Formula, Symmetry, System, Functional, Remark, Result
"wurtzite GaN with substitutional Zn on 12.5% of cations, charge-compensated by N vacancies on 4.17% of the N sublattice", -, "stress-free, one quasi-random Ga42Zn6N46 cell, single domain", r2SCAN+rVV10, -, clamped-ion piezoelectric coefficient e33 -0.78 C m⁻²; e33 (internal-strain contribution) 1.58 C m⁻²; clamped-ion elastic modulus C33 425 GPa
dissociation of adsorbed HCOOH into adsorbed HCOO and H on O-precovered Mo(110) (10.7 O atoms per nm²), -, 1.12 nm² cell, harmonic transition-state theory on optB88-vdW//rev-vdW-DF2, "the same calculation in rev-vdW-DF2 missed its lab check on clean surfaces' barriers; the layer rearranges into a lower form than its reference; the layer has a lower arrangement that the search missed; counts from the reactant's rearranged layer; the top may be too high, as its layer is in a higher form than the reactant's", "base-10 logarithm of the forward reaction rate constant in s⁻¹ at 200 °C 3.6; base-10 logarithm of the forward reaction rate constant in s⁻¹ at 300 °C 5.2; base-10 logarithm of the forward reaction rate constant in s⁻¹ at 400 °C 6.4; 300 °C reverse rate constant per site at unit coverages, log10(k/s⁻¹) -4.9"
aluminum arsenide (AlAs), F-43m, "substitutional Be on the Al site at the (111) intrinsic stacking fault, charge -1", PBEsol on r2SCAN geometries, not checked against measurements, "dopant segregation energy at the site closest to the fault plane, taken from the side of the polar fault with the lower dopant energy, negative values meaning segregation is favored 0.049 eV; dopant segregation energy at the most favorable site near the fault, taken from the side of the polar fault with the lower dopant energy, negative values meaning segregation is favored 0.025 eV"
a-InGaZnO4 cooled at a rate of 3 × 10¹² K/s, -, "Zn atom (bonded to 4 O; 2.54 Å from the defect) at interstitial H (charge -1; as a hydroxyl; nearest metals Ga at 2.5 Å, Zn at 2.5 Å, In at 2.6 Å, In at 2.6 Å and Zn at 3.3 Å)", DFT (r2SCAN), "such values missed their lab check; a learned potential made the glass; it may ionize in a larger cell; metals trap two of the electrons, and in HSE06 such forms are almost never as stable as charge +1", ⁶⁷Zn quadrupolar coupling constant C_Q 25.7 MHz; EFG asymmetry parameter η 0.03
an extra Ga atom in amorphous Al2O3, -, mean over cells' lowest sites, HSE06 on r2SCAN geometries, not checked against measurements; a learned potential made the glass, (+1/+3) thermodynamic transition level above the valence band edge 2.70 eV
third intermediate in the aqueous cleavage of the Al-O bond of Al(OH)2(H2O)-OAl(OH)2(H2O) (a cluster model of Al2O3) by HO2⁻ (keeping its O-O bond), -, "3 further explicit waters, etchant at 1 mol/L, a path on which the metal first binds the new group; at this point: with the bond whole and a new group other than water on the metal", B3LYP-D4/C-PCM, -, Al–O distance to the leaving group 1.802 Å
one N atom on free-standing pristine monolayer h-BN, -, -, rev-vdW-DF2 on r2SCAN+rVV10 geometries, "r2SCAN+rVV10 missed the one such barrier measured; bonds of the sheet break open; the atom probably desorbs more easily than it passes; changing places with one of the sheet's atoms may be far easier; changing places with one of the sheet's atoms is probably far easier; partly strain, at r2SCAN+rVV10's lattice constant", penetration barrier through the sheet from the landing site 2.28 eV
hydrogenated amorphous SiCN with 39 atomic percent hydrogen (simulated as Si36N22C28H54), -, "reaction Si-CH3 + H2 → Si-H + CH4 of one molecule with one Si-CH3 bond, at one 1.87 Å bond picked as typical, with the attacked Si bonded to 1 H and 3 C, and the leaving C to 3 H and 1 Si at angles of 105°, 113° and 114° to the bond", r2SCAN+rVV10, this method missed its lab check on reaction energies; the glass is a bond-switching model, "net reaction energy (zero at infinitely separated molecule and glass, byproduct evolved as free gas, exothermic negative) -0.24 eV"
SiH3I/NbSi2(10-12) (Si-terminated), -, -, r2SCAN+rVV10//rev-vdW-DF2, "the same calculation in rev-vdW-DF2 missed its lab check; some starts fell apart, so it may be short-lived", ΔE_ads (negative for stable adsorption) -0.53 eV; formation energy w.r.t. SiH4(g) + HI(g) + H2(g) -1.22 eV
TiNBr3(ads) → TiNBr2(ads) + Br(ads) on TiN(100) with mixed N/Ti termination, -, -, RPBE//rev-vdW-DF2, -, activation energy from the adsorbed reactant 0.42 eV
gaseous LaI2⁻, -, "singlet, anion of: lanthanum diiodide", ωB97X-D3(BJ), -, zero point energy (ZPE) 0.022 eV
Y adatom on Al/Y-terminated D019 Al3Y(10-10), -, "ideal cut, lowest-energy termination", DFT (r2SCAN), not checked against measurements; uses lower magnetic states in which it wasn't relaxed, "Vineyard prefactor for hopping along [001] 16 THz; unstable-mode frequency at the saddle point, [001] hop (magnitude) 1.8 THz"
reaction dmpd* → CH3C(CH2)CHC(CH2)CH2* + H* on Ru(10-15), -, "dmpd: 2,4-dimethylpentadienyl", rev-vdW-DF2, not checked against measurements, Δ_rE for separately adsorbed species -0.07 eV
"antipolar orthorhombic (Pbca) Hf0.5Zr0.5O2 doped with 6.25 cat.% Ni, charge-compensated by oxygen vacancies on 3.12% of the O sites", -, "stress-free, one quasi-random Hf15Zr15Ni2O62 cell", DFT (PBEsol), not checked against measurements, ΔE vs. Pca2_1 -5.7 meV per formula unit
Ru2Al3, I4/mmm, Cl bound to the Ru vacancy, PBEsol on rescaled r2SCAN geometries, not checked against measurements, log₁₀ c_v for 50% Cl trapping at 100 °C (c_v in vacancies per host atom) -42.2; log₁₀ c_v for 50% Cl trapping at 400 °C (c_v in vacancies per host atom) -23.7; log₁₀ c_v for 50% Cl trapping at 800 °C (c_v in vacancies per host atom) -15.1
gaseous SiHBrI⁻, -, "singlet, anion of: bromoiodosilyl radical", ωB97X-D3(BJ), -, r(Si-H) 1.522 Å; r(Si-Br) 2.375 Å; r(Si-I) 2.596 Å; θ_Br-Si-H 93 deg; θ_Br-Si-I 99 deg; θ_H-Si-I 91 deg
gaseous Mg(SiMe3)Cl, -, -, PBE0-D3(BJ), -, dipole moment 3.13 D; HOMO eigenvalue -6.64 eV; calculated E_gap (HOMO-LUMO) 5.67 eV; zero-point vibrational energy 295.3 kJ mol⁻¹; absolute entropy at 298 K (standard state) 415 J/(mol K); harmonic vibrational frequency of the most intense IR band 857 cm^-1
indium arsenide (InAs), F-43m, "substitutional Zr on the In site at the (111) intrinsic stacking fault, charge +1", PBEsol on rescaled r2SCAN geometries (VASP), not checked against measurements; uncertain by about 0.005 eV from the potential step across the fault, "dopant segregation energy at the site closest to the fault plane, taken from the side of the polar fault with the lower dopant energy, negative values meaning segregation is favored -0.106 eV"
Zr3O, R32, r2SCAN structure, DFT (r2SCAN), -, areal ballistic conductance for transport normal to the (0001) plane 0.232 ×10¹⁵ S/m²; areal ballistic conductance for transport normal to the (10-10) plane 0.140 ×10¹⁵ S/m²; areal ballistic conductance for transport normal to the (11-20) plane 0.140 ×10¹⁵ S/m²; areal ballistic conductance for transport normal to the (10-11) plane 0.144 ×10¹⁵ S/m²
polar orthorhombic (Pca21) ZrO2 with Ba on 3.12% of the cation sites and compensating vacancies on 1.56% of the O sites, -, "stress-free, one quasi-random Zr31BaO63 cell, lowest unconstrained path found for polarization reversal in 32 formula units", DFT (r2SCAN), not checked against measurements, energy barrier for polarization reversal 43.6 meV per formula unit
corundum (alumina), -, "Mg_Al-H_i associate, charge +1, spin 1/2, about C1 symmetry, nucleus: Al with 6 O at 1.84 to 2.05 Å, 1.99 Å from the atom with the most spin", hybrid DFT (HSE06), this charge is never the stable one; the isotropic part lacks core polarization, aluminum-27 A-tensor principal value closest to zero -10.9 MHz; principal ²⁷Al hyperfine coupling of second-largest magnitude -13.6 MHz; largest-magnitude principal component of A(²⁷Al) -13.8 MHz
wurtzite-type AlN with indium substituted on 4.17% and lutetium on 4.17% of the cation sites, -, "stress-free, one quasi-random Al44In2Lu2N48 cell", r2SCAN+rVV10, -, "mean in-plane Born effective charge of Al (plane normal to c) 2.55 e; average Born effective charge of Al, ∥ c 2.70 e; mean in-plane Born effective charge of In (plane normal to c) 2.63 e; average Born effective charge of In, ∥ c 2.79 e; mean in-plane Born effective charge of Lu (plane normal to c) 2.78 e; average Born effective charge of Lu, ∥ c 3.13 e"
silicon (Si), -, "point defect Zn_Si, in its lowest form at each charge", DD-r2SCAN, -, isotropic elastic dipole in charge state -2 with the Fermi level at the VBM (positive for lattice expansion) 0.8 eV
polar orthorhombic (Pca21) HfO2 with Ce on 9.38% of the cation sites, -, "stress-free, one quasi-random Hf29Ce3O64 cell, uniform polarization reversal with oxygen crossing the cation planes, through Pbcm", DFT (PBEsol), the same calculation in r2SCAN+rVV10 missed its lab check; real films switch at far lower fields, "homogeneous-switching coercive field from the path's steepest slope, forward 17.7 MV/cm; theoretical intrinsic coercivity from the steepest slope of the polarization-reversal path, backward 17.6 MV/cm"